Ni₄Co₂Sr₃P₆(130) surface (space group Immm, orthorhombic) / DFT (r2SCAN) / workfunction: 3.74 eV
W₄VSi₃(100) surface (space group I4/mcm, tetragonal) / DFT (r2SCAN) / workfunction: 4.22 eV
FeTe₂(001) surface (space group Pnma, orthorhombic), without spin polarization / r2SCAN+rVV10 / workfunction: 5.02 eV
W2B (space group I4/mcm), (101) surface / DFT (PBEsol) / workfunction: 4.47 eV
CuTaSi(112) surface (space group Pnma, orthorhombic) / DFT (r2SCAN) / workfunction: 4.72 eV
FeVP(101) surface (space group Pnma, orthorhombic) / DFT (r2SCAN) / workfunction: 4.44 eV
Mn2Fe5 (space group P-1), (10-1) surface / DFT (r2SCAN) / workfunction: 3.80 eV
Ru₃Ba₂O₉(100) surface (space group I23, cubic) / DFT (r2SCAN) / workfunction: 3.02 eV
Co₅Si₃(101) surface (space group I4/mcm, tetragonal) / DFT (r2SCAN) / workfunction: 4.78 eV
Os₂V₂H₃(021) surface (space group Pbam, orthorhombic) / DFT (r2SCAN) / workfunction: 4.36 eV
Pt3AlO2 (space group P-3m1), (10-10) surface / DFT (r2SCAN) / workfunction: 5.28 eV
Heusler Co2TiSn (space group Fm-3m), (221) surface / DFT (r2SCAN) / workfunction: 3.82 eV
Al₂RhFe(104) surface (space group P4/mmm, tetragonal) / DFT (r2SCAN) / workfunction: 4.80 eV
IrFeMn₂(212) surface (space group P4/mmm, tetragonal) / DFT (r2SCAN) / workfunction: 4.37 eV
Ru₃VGe₂(101̄3) surface (space group P3̄m1, trigonal) / DFT (r2SCAN) / workfunction: 4.62 eV
Co₃Mn₂Ge(022̄1) surface (space group R3̄m, rhombohedral) / DFT (r2SCAN) / workfunction: 4.25 eV